Simulation summary

Calculations on TaSnTeS2Se in #8 with r²SCAN+rVV10 yield a formation energy of -0.64 eV/atom.
Calculations on KNaTa2O6 in #38 (biaxial ε∥ = +3%, (001) plane) with HSE06@PBE yield a theoretical smallest direct gap of 4.076 eV.
With WC, we obtain for TaFeP in #62 a density of states within about 0.4 eV of the Fermi level of 0.426 states/eV per atom.
With ωB97X, we obtain for Sr2Ca2Bi2Se in #139 (under 2 GPa) a theoretical smallest direct gap of 4.526 eV and a median energy of the optical transitions of 7.089 eV.